First-principles data

1. AlCu2RuSi in P4mm, #99: DFT (r2SCAN) formation energy from the elements -0.39 eV/atom
2. Tb6MgO6Cl8 in P-3m1: r2SCAN+rVV10 formation energy from the elements -3.34 eV/atom
3. CuSb in P6_3/mmc, #194: DFT (PBEsol) formation energy from the elements 0.00 eV/atom
4. HgIn2Se4 (mercury indium selenide) in C2/m, #12: HSE06+D3 formation energy from the elements -0.54 eV/atom
5. B2RuW in Amm2, #38: DFT (r2SCAN) formation energy from the elements -0.21 eV/atom
6. O6SSb2 in C2, #5: r2SCAN+D4 formation energy from the elements -1.44 eV/atom
7. BiLiO2 in P2_1/m, #11: r2SCAN+rVV10 formation energy from the elements -1.60 eV/atom
8. Mg2Zr in P-3m1, #164: DFT (r2SCAN) formation energy from the elements 0.05 eV/atom
9. Na3VF6 in C2/m: r2SCAN+U formation energy from the elements -3.11 eV/atom
10. Ba2TaSbO6 in R3: DFT (r2SCAN) formation energy from the elements -2.74 eV/atom
11. BiTeF in R-3m: rev-vdW-DF2 formation energy from the elements -1.18 eV/atom
12. ZnZrO3 (zinc zirconate) in R3c, #161: DFT (r2SCAN) formation energy from the elements -2.81 eV/atom